First-principles data

We ran harmonic transition-state theory on rev-vdW-DF2 on the reaction CH2C(C)CH* → CH2CC* + CH* on Al/Cu-terminated η2-CuAl(001) (axes b < c < a) (remark: this method missed its lab check on barriers) and found that its log10(k1/s⁻¹), forward step, T = 200 °C is -1.4, its log10(k1/s⁻¹), forward step, T = 300 °C is 1.1, its log10(k1/s⁻¹), forward step, T = 400 °C is 2.9 and its log10 of the reverse rate constant in s⁻¹ at 300 °C, per site at unit coverages is -0.6.
We ran optB88-vdW//rev-vdW-DF2 on the reaction SiH3CH3* → SiH2CH3* + H* on Si-terminated PtSi(011) (axes b < a < c) precovered with 17.7 Pt per nm² (1.58 nm² cell) (remark: the same calculation in rev-vdW-DF2 missed its lab check on clean surfaces' barriers; an adsorbed state may be short-lived; it may split as it lands; no saddle was found on the path) and found that its maximum energy along the proposed reaction path, relative to the adsorbed reactant is 0.00 eV.
We ran harmonic transition-state theory on rev-vdW-DF2 on the reaction Rh(C2H4)2(Cp)* → Rh(C2H4)2* + (Cp)* on Rh(211) precovered with 7.3 CO per nm² (1.78 nm² cell) (remark: this method missed its lab check on clean surfaces' barriers; an adsorbate's ring lies on the surface, and has nearly left its metal; an adsorbed state may be short-lived; only an estimate, as no saddle converged; may be too fast, as any rise to the separated fragments isn't counted) and found that its log10(k1/s⁻¹), forward step, T = 200 °C is 13.0, its log10(k1/s⁻¹), forward step, T = 300 °C is 13.1 and its log10(k1/s⁻¹), forward step, T = 400 °C is 13.1.
When the ligand transfer O* + Hacac → O-H* + acac*, which hands acac to a top Sc atom (originally bonded to 5 O) on pristine bixbyite Sc2O3(111) surface (1.67 nm² cell) is calculated with transition-state theory on rev-vdW-DF2//r2SCAN+rVV10 (remark: not checked against measurements; a lower path may exist), the log10(k/s⁻¹) from the adsorbed state at 150 °C is 11.9 and the log10(k/s⁻¹) from the adsorbed state at 250 °C is 12.1.
When the point defect Re(Al) in aluminum nitride (AlN) (charge -1, spin 5/2, about C3v symmetry, nucleus: Al with 4 N at 1.85 to 1.90 Å, 3.22 Å from the atom with the most spin, mean of 3 alike) is calculated with hybrid DFT (HSE06) (remark: the isotropic part lacks core polarization), the ²⁷Al Fermi contact coupling A_iso is 5.88 MHz and the b(²⁷Al) = (A∥ − A_iso)/2 is 0.58 MHz.
When an O atom (of a hydroxyl; neighbours Ga at 1.88 Å (which has 4 O), Ga at 1.96 Å (6 O); H at 0.978 Å; 0.98 Å from the defect) at interstitial H (charge +1; as a hydroxyl; nearest metals Ga at 2.4 Å, Ga at 2.5 Å, Ga at 2.5 Å, Ga at 2.6 Å and Ga at 3.0 Å) in amorphous Ga2O3 is calculated with r2SCAN with a full core hole (remark: such values missed their lab check; a learned potential made the glass), the O K-edge XAS onset shift vs. the same atom in the defect-free structure is 2.14 eV and the O K-edge NEXAFS centroid shift referenced to the same atom without the defect is 0.90 eV.
When the gas-phase reaction CH2CCHNCH2 → CH2CCH + CH2N is calculated with CCSD(T)//PBE0-D3(BJ) (remark: not checked against measurements), the heat of reaction, ΔH, at 298 K is 266.1 kJ/mol.
When an O vacancy near the interface of monoclinic HfO2(001) on amorphous SiO2 (2.2 Å into the amorphous SiO2 from interface 1, total charge 0, reaction: among the atoms of Si-Si + HCl, a step that breaks Si-Si and Cl-H and forms Hf-Cl, Hf-O, Si-Cl, Si-O and Si-H) is calculated with DFT (r2SCAN) (remark: one path at one site in one model; a more direct path may be much lower; HSE06 and r2SCAN have different tops; r2SCAN's zero-point terms may not suit the hybrids; only H's modes are counted; not checked against measurements), the zero-point energy of the transition state minus that of the reactant state, with hydrogen is -0.085 eV, the zero-point vibrational energy (ZPVE) correction to the forward barrier height, deuterium case is -0.060 eV, the zero-point energy correction to the reverse barrier for hydrogen is -0.125 eV, the ΔZPE‡_rev (D) is -0.088 eV, the reaction-energy shift from zero-point motion for ¹H is 0.040 eV and the zero-point energy contribution to ΔE of reaction, with deuterium is 0.029 eV.
We ran r2SCAN+rVV10 on rev-vdW-DF2 geometries on an ordered monolayer of the phosphonic acid C11H25O4P (R-PO(OH)2 → RPO3H* + ½ H2, R = 11-hydroxyundecyl) on clean tantalum (110) surface (4.35 molecules per nm², 1 per cell) (remark: not checked against measurements) and found that its ΔE_rxn per molecule (vs uncoated surface + gas, negative if favourable) is -4.20 eV and its surface work function prior to functionalisation is 5.01 eV.
We ran DFT (r2SCAN) on Al vacancy hopping in Ru2Al3 (space group I4/mmm, no. 139) (self-diffusion) and found that its relaxation volume in the lowest-energy state is -6.4 Å^3 and its transition-state relaxation volume is -6.1 Å^3.
When Na migration by the interstitial mechanism in Ti2AlN (space group P63/mmc) is calculated with DFT (r2SCAN) (remark: not checked against measurements), the activation energy for migration within the (001) plane is 0.37 eV, the upper-bound activation energy for migration in three dimensions is 6.43 eV and the transition-state solution energy of Na, highest saddle, vs. elemental bulk Na is 5.21 eV.
We ran DFT (r2SCAN) on an O atom (bonded to 1 In, 1 Ga and 1 Zn; 2.90 Å from the defect) at an O vacancy holding one H (charge +1; as H on metal; the missing O was bonded to 1 Ga and 3 Zn; nearest metals Zn at 1.7 Å, Zn at 2.1 Å, Ga at 2.7 Å, Zn at 2.7 Å and Ga at 3.5 Å) in non-crystalline In–Ga–Zn oxide with [In]:[Ga]:[Zn] = 1:3:6 (remark: not checked against measurements; a learned potential made the glass; without the cell's charged background, about 0.2 eV higher per unit of positive charge; with the core hole its sign may differ) and found that its initial-state oxygen 1s core-electron binding energy minus its mean value in the film without defects is 0.02 eV and its defect-induced initial-state shift in the O 1s binding energy of the same atom is 0.26 eV.
When Cl substituting for Rh at the Σ5 (310)[001] symmetric tilt grain boundary in RhAl with the CsCl structure (one solute atom per 0.84 nm²) is calculated with DFT-PBEsol (remark: not checked against measurements), the minimum segregation energy over all sites, relative to a substitutional site in bulk RhAl (negative if bound) is -2.04 eV.
We ran hybrid DFT (HSE06) on oxygen vacancy (V_O) in the vicinity of the GeO2/Ge(001) interface (0.9 Å into the amorphous GeO2 from interface 2, at a site bonded to 2 Ge) (remark: one site in one model; shallow levels aren't counted) and found that its defect charge stable across the Ge bandgap is 0.00 e.
We ran DFT (r2SCAN) on a Ba(Hf)-N(O) pair in monoclinic hafnium oxide (in its lowest form at each charge) (remark: not checked against measurements) and found that its (2+/-) thermodynamic transition level above the valence band edge is 1.19 eV, its dε(+2/-1)/dP, referenced to the VBM is 10 meV/GPa and its d(EC − ET)/dp, +2/-1 level is -4 meV/GPa.
We ran hybrid DFT (HSE06) on near-interface Al_Hf in an a-HfO2/a-Al2O3 stack (5.5 Å into the amorphous HfO2 from interface 2, at a site bonded to 6 O) (remark: one site in one model) and found that its integrated spin density in charge state +1 is 0.00 μB, its d_min of the Al atom (bond to O, q = +1) is 1.834 Å and its IAO atomic charge of Al for the defect in charge state +1 is 1.20 e.
We ran PBEsol on HSE06 geometries on a Sc(Ga)-V(N) pair in gallium nitride (GaN) (charge +2, spin 1/2, about Cs symmetry, nucleus: Ga with 3 N at 1.88 to 1.89 Å, 3.35 Å from the atom with the most spin) and found that its CQ(⁶⁹Ga) is 87.3 MHz and its Voronoi spin population of the atom is 0.111 electrons.
We ran LAK on the N site occupied by Cl in a stack of amorphous HfO2 between two TiN(001) contacts (in the electrode's outer plane at interface 1, at a site bonded to 5 Ti, 8.6×10¹³ per cm²) (remark: one site in one model) and found that its Bader charge on Cl is -0.84 e.
We ran PBEsol on r2SCAN geometries on vacancy-mediated migration of Ge in zirconium (Zr) (space group P6_3/mmc, no. 194) (on Zr's site, paired with a vacancy of Zr) (remark: not checked against measurements) and found that its activation energy for migration within the (001) plane is 1.12 eV, its upper-bound activation energy for migration in three dimensions is 1.25 eV, its highest transition-state energy among the impurity hops, referenced to the ground-state impurity–vacancy complex is 1.12 eV and its Eb(solute–vacancy), with Eb > 0 for attraction is 0.17 eV.
When the insertion reaction Ta(CH3)3Cl2 + SiF2 → Ta(SiF2CH3)(CH3)2Cl2 in the gas phase is calculated with ωB97X-D3(BJ), the d(Ta-C) for the reacting bond of reactant 1 is 2.14 Å, the Ta–C Mayer bond order in the first reactant (reacting bond) is 1.10 and the net charge on the Ta atom in reactant 1 by Hirshfeld partitioning is 0.68 e.
We ran HSE06-D3(BJ)//r2SCAN+rVV10 with a CCSD(T) cluster correction on the etch step (*Si)SiF3 + Cl(g) → *Si• + SiClF3(g) (Cl• breaking the last Si-Si back bond; once the site has reacted with 2 F2) on Si(100)-(2×1) surface with every surface dimer terminated by one F per atom (1.18 nm² cell) (remark: not checked against measurements; without the halogen atom's spin-orbit coupling) and found that its adsorption energy E_ads prior to reaction, with negative values for exothermic adsorption is -0.11 eV and its reaction energy from the separated reactants to the separated products is -2.37 eV.
We ran r2SCAN with half a core hole on an O atom (neighbours Ga at 1.87 Å (which has 4 O), Zn at 2.00 Å (4 O), Zn at 2.05 Å (4 O), Zn at 2.13 Å (4 O)) in amorphous oxide of Ga and Zn in the atomic ratio 1:2 (defect-free, quenched sample 7, 1 eV broadening, energy scale calibrated to ZnO's measured peak) (remark: not checked against measurements; a learned potential made the glass) and found that its maximum cross-section σ_max of the 1st of 3 O K-edge absorption peaks is 1.24 Mb, its O K-edge XAS peak cross-section (peak 2 of 3) is 1.20 Mb and its maximum cross-section of the 3rd of 3 peaks in the O K-edge absorption spectrum is 0.56 Mb.
We ran r2SCAN+rVV10 on a bilayer of GaSe-type Ga2SSe (Se-Ga-Ga-S from the bottom) on HfS2 in AbC BaaB stacking (sites lettered from the bottom, anions in capitals, strained to a common lattice) (remark: not checked against measurements) and found that its E_VBM relative to the top-surface vacuum level, at k = Γ + 0.21(K − Γ) is -6.323 eV, its layer 1 character of the valence-band maximum (bottom layer = 1) is 9 %, its layer 2 character of the valence-band maximum (bottom layer = 1) is 91 %, its CBM at M vs. vacuum (top surface) is -5.325 eV, its proportion of the conduction-band-edge state localised in layer 1 from the bottom is 99 % and its proportion of the conduction-band-edge state localised in layer 2 from the bottom is 1 %.
We ran TASK on r2SCAN geometries on R3m-phase InGaZnO4 doped on the Zn site at La/(La + Zn) = 11.1 at.% (1.4×10²¹ La atoms/cm³) (crystal with Ga and Zn in separate layers, periodic array of neutral dopants, at the undoped r2SCAN lattice, no spin-orbit coupling) (remark: not checked against measurements) and found that its rigid-band EF − E_CBM of the pure host at equal electron concentration is 1.249 eV and its g(EF) of the undoped host in the rigid-band model at equal electron concentration is 2.1e+21 per eV per cm³.
We ran DFT (r2SCAN) on an In atom (bonded to 4 O; 3.92 Å from the defect) at an O vacancy (charge +2; the missing O was bonded to 1 In, 2 Ga and 1 Zn; nearest metals Zn at 2.4 Å, Ga at 2.5 Å, In at 2.8 Å, Ga at 2.9 Å and Ga at 3.5 Å) in non-crystalline In–Ga–Zn oxide with [In]:[Ga]:[Zn] = 3:2:1 (remark: not checked against measurements; a learned potential made the glass; without the cell's charged background, about 0.2 eV higher per unit of positive charge; with the core hole its sign may differ) and found that its initial-state indium 1s core-electron binding energy minus its mean value in the film without defects is 0.52 eV and its defect-induced initial-state shift in the In 1s binding energy of the same atom is 0.09 eV.
We ran DFT (r2SCAN) on polar orthorhombic (Pca21) HfO2 with Sr on 6.25% of the cation sites and compensating vacancies on 3.12% of the O sites ((111) film at 0% biaxial strain, one quasi-random Hf30Sr2O62 cell, uniform polarization reversal with oxygen crossing the cation planes, through Pbcm) (remark: the same calculation in r2SCAN+rVV10 missed its lab check; real films switch at far lower fields) and found that its intrinsic switching field from the maximum slope of the energy path, forward is 19.8 MV/cm and its ideal coercive field from the steepest point of the switching energy profile, backward is 18.9 MV/cm.
When an In atom (bonded to 6 O at 2.06 to 2.30 Å) (the lower in coupling of 2 such) in amorphous oxide of In and Ga in the atomic ratio 2:1 (defect-free, quenched sample 7) is calculated with r2SCAN with semicore states (remark: such values missed their lab check, which had only other elements; a learned potential made the glass), the ¹¹⁵In C_Q is -244 MHz.
When the band of the antisymmetric C-H stretch of CH3 bonded to N (the lower in wavenumber of 2 such; one mode per cell) at the reacting site after the step O-HfCl3* + MeNH2 → O-HfCl2(NHMe)* + HCl (earlier: HfCl4 binds at O-H and loses Cl as HCl) on alpha-cristobalite SiO2 (101) surface carrying 4.9 × 10¹⁴ single silanols/cm² (1.6 nm² cell) is calculated with r2SCAN+rVV10 (remark: the product may have lower forms), the bond length averaged over the stretching bonds is 1.094 Å and the Cartesian harmonic force constant k coupling the two atoms along their bond is 29.5 eV/Å².
When W in place of an interfacial Al atom in the Al3Sc(111)/Ru(0001) coincidence cell (one solute atom per 0.87 nm², matched at 3:13 surface cells, rotated by 16.1°, Ru strained by 2.7% and 2.7%) is calculated with DFT (r2SCAN) (remark: not checked against measurements; an idealized interface, with no sites tried inside the Ru), the minimum segregation energy over all sites, relative to a substitutional site in bulk Al3Sc (negative if bound) is -0.18 eV.
When the wet-etch step in which HF in water breaks the Hf-O bond of the HfO2 cluster model Hf(OH)3-OHf(OH)3 (2 further explicit waters, etchant at 1 mol/L, an alternative to the lowest path found, a path on which the metal first binds the new group) is calculated with LC-ωPBE-D3(BJ)/SMD//B3LYP-D4 (remark: this method missed its lab check; the metal has fewer neighbors than in many solids, so may react far more easily than its film; the metal may hold too few waters; ωB97M-V's barriers on metals are below measured ones; forms with a further bridge, which can be much lower, were left out), the Gibbs energy of activation at 25 °C taken as the largest increase from the reactants or any preceding minimum is 51.4 kJ/mol.
We ran DFT (r2SCAN) on Se-doped AlAs (F-43m, 6.8×10²⁰ cm⁻³, 3.12% of As sites substituted) (periodic array of neutral dopants, at the undoped r2SCAN lattice, no spin-orbit coupling) (remark: not checked against measurements) and found that its impurity potential seen by electrons 0.00 eV from EC at a crystal momentum transfer of 1.11 Å⁻¹ (rms matrix element × V_cell) is 56 eV Å³.
We ran TASK on near-interface Sn_Ga in an a-HfO2/a-InGa3Zn2O8 stack (1.4 Å into the amorphous InGa3Zn2O8 from interface 1, at a site bonded to 5 O) (remark: one site in one model; shallow levels aren't counted; includes a wider rearrangement of the stack; a lower state of another sort isn't counted) and found that its stable charge q between the valence and conduction band edges of a-InGa3Zn2O8 is 1 e.